Calculated properties

| formula | system | functional | remark | ΔE_mix vs. isostructural 2D TiS₂ and 2D TiSe₂ [meV atom⁻¹] |
|---|---|---|---|---|
| ordered TiSe₁.₅S₀.₅ | 2D form | SevenNet-0 (machine-learned potential) | doubtful: the cell and its end members may not have kept one structure | -5.900 |